Simulation summary

interstitial O in amorphous In-Ga-Zn oxide (In:Ga:Zn = 1:1:2), at a site where it rests at charge 0 as a peroxide ion, with O bonded to Ga at 2.13 Å, Zn at 2.16 Å, In at 2.22 Å, and O bonded to Ga at 1.91 Å, Zn at 2.10 Å, Zn at 2.11 Å, Fermi level at the conduction band minimum, against ½O2
functional: DD-PBE0
remark: a learned potential made the glass; not checked against measurements, and a related check on crystals missed; a single hole may be bound too weakly; one site in one model
charged-state formation energy (q = -1): 0.17 eV

pristine NiAl (110) facet, surface Al atom (bonded to 6 Ni and 3 Al, and to O of the adsorbate; 0.2 Å above the adsorbate-free surface's top heavy atom) beside intact adsorbed N2O, surface concentration Γ = 1.08 nm⁻²
functional: r2SCAN ΔSCF on r2SCAN+rVV10 geometries
remark: its lab check passed, but had no case like this; its calibration, in a metal, may not carry over; at best metastable, as a reacted form is lower
binding energy E_b of the aluminum 2p3/2 level with respect to the Fermi energy after calibration to one experimental line: 72.66 eV

Ge, sodium in an interstitial position, q = +1, without phonon-carrier scattering
functional: r2SCAN + T-matrix and Boltzmann transport
remark: this method missed its lab check on dopants that give free carriers
concentration of defects at which the phonon thermal conductivity at 300 K falls by 10%: 3.1e+19 per cm³
concentration of defects at which the phonon thermal conductivity at 300 K falls by 50%: 7.5e+20 per cm³

gas-phase dissociation Ge(OH)(dmamp)⁻ (rearranged) → Ge(OH) + dmamp⁻, dmamp: 1-dimethylamino-2-methyl-2-propoxo
functional: ωB97M-V//ωB97X-D3(BJ)
remark: not checked against measurements; the ion is at best metastable; a dipole-bound anion wouldn't show in this basis
D(0 K): 2.22 eV

gaseous SiClBr3, name: tribromochlorosilane
functional: ωB97M-V without VV10//ωB97X-D3(BJ)
molecular dipole moment: 0.13 D
isotropic static electronic polarizability: 14.9 Å³

a 6-atom Nb cluster on monolayer WSe2, lowest form found, unreacted with the surface
functional: rev-vdW-DF2
remark: the same calculation in r2SCAN+rVV10 missed its lab check
E_b/n relative to isolated adatoms (positive = attractive): 2.95 eV
ΔE for detaching one adatom to infinite separation on the surface: 3.78 eV
per-atom energy with the bulk metal as zero: 2.41 eV
energy to split into supported clusters of 4 and 2 atoms: 5.12 eV
energy to split into supported clusters of 3 and 3 atoms: 5.01 eV

(001)-oriented Si with an otherwise Cl-saturated 2×1 surface reconstruction, reaction NH3(g) → NH2* + H* (dissociative adsorption) at the two atoms of one dimer (bare Si and bare Si), simulation cell of area 2.36 nm²
functional: rev-vdW-DF2//r2SCAN+rVV10
remark: r2SCAN+rVV10 missed its lab check on barriers
activation energy E_a measured from the adsorbed state: 1.06 eV
barrier height measured from the separated reactants: -0.82 eV
reverse activation energy: 1.57 eV

orthorhombic CaSi (Cmcm), off-center O on Si's site
functional: RPBE + defect scattering theory
remark: not checked against measurements; a host atom left its site as it relaxed
direction-averaged residual resistivity per atomic percent in the dilute limit: 59.2 μΩ cm per at.%

InGaZnO4 quenched into the amorphous state at 270 K ps⁻¹, Zn atom (bonded to 4 O; 3.84 Å from the defect) at an O vacancy holding two H (charge 0; as two H on metals; the missing O was bonded to 2 In and 2 Ga; nearest metals Ga at 1.8 Å, In at 2.1 Å, Ga at 2.4 Å, In at 2.5 Å and In at 3.6 Å)
functional: LAK on r2SCAN geometries
remark: such values missed their lab check; a learned potential made the glass
⁶⁷Zn C_Q: -19.6 MHz

gas-phase ion-pair formation e⁻ + GeH(NMe2) → GeH⁺ + NMe2⁻ + e⁻
functional: ωB97M-V//ωB97X-D3(BJ)
remark: not checked against measurements
0 K thermochemical threshold energy: 10.48 eV

β-N4Si3, silicon self-interstitial, total magnetic moment 1 μB for q = +1 and 0 μB for q = 0
functional: DD-r2SCAN
remark: the spin is unsure
offset ΔQ of the potential energy curve minima for charge states +1 and 0: 3.41 amu^½ Å
peak atomic displacement for the +1/0 charge-state pair: 0.47 Å

amorphous In-Ga oxide (In:Ga = 1:1), In atom (bonded to 6 O; 3.92 Å from the defect) at interstitial H (charge -1; as H on metal; nearest metals In at 1.8 Å, Ga at 2.1 Å, In at 2.3 Å, Ga at 3.3 Å and In at 3.4 Å)
functional: HSE06 on r2SCAN geometries
remark: such values missed their lab check, which had only other elements; a learned potential made the glass; usually not the lowest form at this charge
C_Q(¹¹⁵In): -233 MHz

gas-phase dissociative ionization e⁻ + Co(MeCp)H → CoH⁺ + MeCp + 2 e⁻
functional: PBE0-D3(BJ)//ωB97X-D3(BJ)
remark: not checked against measurements
0 K thermochemical threshold energy: 11.13 eV

gaseous AsMe2, name: dimethylarsenic
functional: PBE0-D3(BJ)//ωB97X-D3(BJ)
remark: not checked against measurements
first vertical ionization energy: 7.99 eV
EA_vert: 0.48 eV
EA_adiab: 0.57 eV
vertical electron detachment energy of the anion: 0.58 eV

polar orthorhombic (Pca21) Hf0.5Zr0.5O2 with Ce on 6.25% of the cation sites, (001) film at -1% biaxial strain, one quasi-random Hf15Zr15Ce2O64 cell
functional: DFT (r2SCAN)
remark: not checked against measurements
unit-cell dimension a: 5.233 Å
lattice parameter b: 5.028 Å
cell parameter c: 5.140 Å

isolated neutral Fe–Lu atom pair, ΔE = E_pair − ΣE_atom, lowest electronic state identified
functional: scalar-relativistic r2SCAN
remark: not checked against measurements
E_int at R = 1.3 Å: 21.87 eV
E_int at R = 1.4 Å: 11.69 eV
E_int at R = 1.5 Å: 5.859 eV
E_int at R = 1.6 Å: 2.692 eV
E_int at R = 1.8 Å: -0.626 eV
E_int at R = 2 Å: -1.387 eV

TiO2 in the rutile structure, (101) thin film, in-plane strain 50% of that for lattice matching to RuO2, film space group P21/c
functional: DFT (PBEsol)
remark: not checked against measurements
lowest Γ-point optical phonon frequency (24-atom cell, no LO-TO splitting): 24 cm⁻¹
highest Γ-point optical phonon frequency (24-atom cell, without LO-TO splitting): 806 cm⁻¹

gas-phase dissociative electron attachment e⁻ + MeCp → C6H6 (SMILES CC1=CC=C[C]1) + H⁻, parent molecule: methylcyclopentadienyl radical
functional: PBE0-D3(BJ)//ωB97X-D3(BJ)
remark: not checked against measurements
0 K thermochemical threshold energy: 4.15 eV

Pt(110) + 13.8 Cl/nm² (adsorbed on the bare surface), reaction 1/2 Cl2(g) → Cl(surface), cell area 0.87 nm²
functional: rev-vdW-DF2//r2SCAN+rVV10
remark: r2SCAN+rVV10 missed its lab check; a rebuilt layer, which a real surface needn't reach; its electronic state is in doubt; r2SCAN+rVV10's magnetism here may be an artefact
coverage-averaged reaction energy, 0 → this coverage: -1.25 eV
average reaction energy from 9.2 per nm² to this coverage: -0.61 eV

wurtzite AlN with B on 25% of the cation sites, stress-free, one quasi-random Al36B12N48 cell
functional: r2SCAN+rVV10
ρ: 3.339 g/cm³
effective polar phonon frequency perpendicular to c: 676 cm⁻¹
c-axis effective polar phonon wavenumber: 553 cm⁻¹

SiI3OC(CH3)(CHC(CH3)(O))/CoSi2(111) (Si-terminated)
functional: r2SCAN+rVV10//rev-vdW-DF2
remark: the same calculation in rev-vdW-DF2 missed its lab check; a lower, chelated state may have been missed
E_ad (negative = bound): -1.74 eV
formation energy with gas-phase CH4, H2O, SiH4, HI and H2 molecules as reference: 1.75 eV

Σ19 (116)[1-10] symmetric tilt grain boundary in fcc Rh
functional: DFT (r2SCAN)
radius of the largest interstitial hole, to the nearest nucleus: 2.12 Å

Al,Sc-codoped polar orthorhombic (Pca2_1) HfO2 with Al on 3.12% and Sc on 3.12% of the cation sites and compensating vacancies on 1.56% of the O sites, zero stress, one Hf30AlScO63 special quasirandom structure (SQS)
functional: r2SCAN+rVV10
Al effective coordination number: 4.7
mean Al bond length: 1.888 Å
Hf effective coordination number: 6.6
mean Hf bond length: 2.125 Å
Sc effective coordination number: 6.7
mean Sc bond length: 2.149 Å

GaP, gallium-site gold, total magnetic moment 2 μB for q = 0 and 1 μB for q = -1
functional: HISS
remark: the spin is unsure; such barriers missed their lab check, and real ones can be far lower
Marcus barrier for hole capture in charge state -1: 0.40 eV

AsGa, hydrogen in an interstitial position complexed with arsenic-site nitrogen, charge +1, C3v symmetry, atom: the defect's N, with 1 H and 3 Ga as neighbours
functional: DFT (r2SCAN)
Einstein wavenumber ν̃_E in the stiffest direction with the remaining atoms held fixed: 919 cm⁻¹
middle principal Einstein frequency of the atom with the rest of the lattice held fixed: 465 cm⁻¹
lowest vibrational wavenumber from the single-atom partial Hessian (all other atoms frozen): 465 cm⁻¹

gaseous CHF2CF2CH2F, name: 1,1,2,2,3-pentafluoropropane
functional: ωB97X-D3(BJ)
shortest C–F bond length: 1.359 Å
longest C–F bond length: 1.382 Å
C–H bond length: 1.092 Å
shortest distance between two bonded carbon atoms: 1.519 Å
longest C–C bond: 1.536 Å

interstitial N2 molecule in amorphous In-Ga-Zn oxide (In:Ga:Zn = 3:1:2), relative to N2 gas with E_F at the conduction band minimum, for a void-adjacent site whose q = 0 configuration is molecular N2 with neither N metal-bound
functional: hybrid DFT (HSE06)
remark: a learned potential made the glass; not checked against measurements; without dispersion; one site in one model
charged-state formation energy (q = 0): 0.91 eV

Si dangling bond with two Si back bonds and one O back bond near the Si(001)/Al2O3 interface after F addition, 0.6 Å inside the Si from interface 2, where its bottom (001) surface meets Al2O3
functional: hybrid DFT (HSE06)
remark: one site in one model; the site was built around H, so may be tight; a lower structure may be missing; not checked against measurements
binding energy (positive = bound) relative to interstitial F located 8.0 Å into the Si, with the Fermi level at the Si valence band maximum: 2.58 eV
binding energy with respect to the fluorine interstitial 8.0 Å deep in the silicon (positive when bound) for a Fermi level in the middle of the silicon band gap: 3.39 eV
E_bind w.r.t. interstitial F lying 8.0 Å into the Si (ε_F = E_CBM of Si, positive if exothermic): 2.79 eV

bare Mo(110) surface, MoO2Cl2 adsorbed on a full inhibitor layer of 3-hexyne (bound by hexyne → C6H9* + ½ H2; 3.3 per nm²), supercell area of 1.54 nm²
functional: r2SCAN+rVV10
remark: not checked against measurements; the adsorbed precursor is ionized, so this holds only at about one per cell
energy change on adsorption of the intact molecule (negative if bound): -0.68 eV

4-layer stack of H-MoTe2 in AbA CaC BcB CbC stacking, registry given bottom first, anions in caps
functional: optB86b-vdW
remark: not checked against measurements
lattice parameter fixed to that of the isolated monolayer: 3.518 Å
E_b per interface: 25.30 meV Å⁻²
potential step (top vacuum minus bottom vacuum): 113.5 mV
perpendicular 2D polarization P_⊥ (positive from bottom to top): 1.005 pC/m

reaction of adsorbed NH3 with adsorbed Br to form adsorbed NH2 and adsorbed HBr on the Si-terminated (112) surface of MoSi2 in the tetragonal structure
functional: optB88-vdW//rev-vdW-DF2
remark: the same calculation in rev-vdW-DF2 missed its lab check; a lower minimum lies just before the saddle
reaction barrier referenced to the separately adsorbed reactants: 1.19 eV

loss of one Cl atom from adsorbed AlHCl to the Ni(111) surface, leaving AlH* and Cl*
functional: r2SCAN+rVV10//rev-vdW-DF2
remark: this method puts whole depositions too far uphill
energy of reaction with all species adsorbed separately: -0.28 eV